{"compound": "orthorhombic Br6CaHf", "space_group": "Pmma", "method": "rVV10", "bulk modulus [GPa]": 27}